* trigonal MoSTe (P3m1, no. 156), I-for-S substitution (site 1 of 3), site fraction 1/12: HSE06+D3(BJ) calculated E_LUMO − E_HOMO 0.000 eV
* orthorhombic MgB4 (Pnma, no. 62), Sb-for-Mg substitution, 12.5% Sb-doped: r²SCAN lattice constant a 5.461 Å, lattice parameter b 4.403 Å, c-axis length 7.578 Å, average distance from the dopant site to its 5 nearest neighbors 2.515 Å, change in average atomic volume 2.543 %
* monoclinic SnPb3Se4 (Cm, no. 8): rev-vdW-DF2 formation energy per atom -0.54 eV atom⁻¹
* hexagonal LaRhGe(11-20) slab (P63/mmc, no. 194), film 4.2 angstroms in thickness: r²SCAN+SOC D(E) averaged from about 0.2 eV below to about 0.2 eV above EF 0.776 states/eV per atom